Calculated properties

We ran r²SCAN with HSE06 band edges on WGe2 on Ge(001) and found that its ΦBn is 0.568 eV and its ΦBp is 0.0848 eV.

When Cu₂MgSiS₄(010) covered by Os(0001) is calculated with r²SCAN+rVV10 with HSE06 band edges (remark: this method failed a lab check: a barrier's change between two metals on one substrate), the ΦBn is 1.55 eV and the ΦBp is 1.56 eV.

When Ca₄Sb₂O(001) covered by Nb₅B₆(010) is calculated with r²SCAN+rVV10 with HSE06 band edges (remark: this method failed a lab check: a barrier's change between two metals on one substrate), the ΦBn is -0.158 eV and the ΦBp is 1.52 eV.

When a Li/CdTe(110) Schottky contact is calculated with r²SCAN with HSE06 band edges (remark: this method failed a lab check: a barrier's change between two contacts on one III–V crystal; this method failed a lab check: a barrier's change between two nitrides or other such compounds on Si or Ge), the ΦBn is -0.638 eV and the ΦBp is 1.88 eV.

We ran r²SCAN with HSE06 band edges on a W/InAs(110) Schottky contact (remark: this method failed a lab check: a barrier's change between two contacts on one III–V crystal; this method failed a lab check: a barrier's change between two nitrides or other such compounds on Si or Ge) and found that its ΦBn is -0.304 eV and its ΦBp is 0.553 eV.

When LaCuO₂(01-12) covered by TaRu(110) is calculated with r²SCAN+rVV10 with HSE06 band edges (remark: this method failed a lab check: a barrier's change between two metals on one substrate), the ΦBn is 1.35 eV and the ΦBp is 2.47 eV.

We ran r²SCAN+rVV10 with HSE06 band edges on SiC(110) [F-43m] covered by Pd(110), lattice match 2 (remark: this method failed a lab check: a barrier's change between two metals on one substrate) and found that its ΦBn is 0.867 eV and its ΦBp is 1.36 eV. When Pd on SiC (6H) is measured, the Schottky barrier for electrons is 1.3 eV ((0001) face, n-type, laterally homogeneous, image-force lowering not corrected, BEEM).

When BeTe(110) covered by Pt₂Te₃(0001) is calculated with r²SCAN+rVV10 with HSE06 band edges (remark: this method failed a lab check: a barrier's change between two metals on one substrate), the ΦBn is 1.45 eV and the ΦBp is 0.935 eV.